First-principles data

With r2SCAN, we obtain for a slab cut parallel to the (100) plane of Ba₂CdB₂O₆ (roughly 8 Å in thickness, outermost Ba sites occupied by Pb) a calculated band gap of 2.94 eV.
With vdW-DF2, we obtain for C substituting for B in Pd2B in Pnnm (1 in 8) a density of states N(E) averaged over approximately EF ± 0.4 eV of 0.304 states/eV per atom.